Computed values

We ran DFT (PBE) on GeSiO4 (Cc) (-0.8% biaxial strain in the (001) plane) and found that its effective mass of electrons is 0.55 m_0.
We ran DFT (PBEsol) on monoclinic MgGeO3 (magnesium metagermanate) (C2/m) and found that its effective mass of electrons is 0.34 m_0.
When K2S2O4ClF (Pm) (-3% uniaxial strain along [100]) is calculated with DFT (LDA) (remark: doubtful: it relaxed to a cell whose proportions differ from the given one's by over 8%), the effective mass of electrons is 0.28 m_0.
We ran DFT (PBEsol) on trigonal CaCd2P2 (P-3m1) (+2% equibiaxial strain in (0001), other strain components zero) (remark: doubtful) and found that its effective mass of electrons is 0.15 m_0.